{"formula": "ordered PbSe₀.₂₅S₀.₇₅", "sg": "Pm3̄m", "xc": "WC", "remark": "doubtful: it includes the strain energy of another functional's geometry", "excess enthalpy over a mechanical mixture of Fm3̄m PbSe and Fm3̄m PbS [meV atom⁻¹]": 10.34}